## orthorhombic NaIn2I3 in Immm, no. 71, (010) biaxial strain, ε = -1.5%
LDA results
energy relative to the unstrained cell: 3.057 meV/atom
mean in-plane stress, positive in tension: -0.965 GPa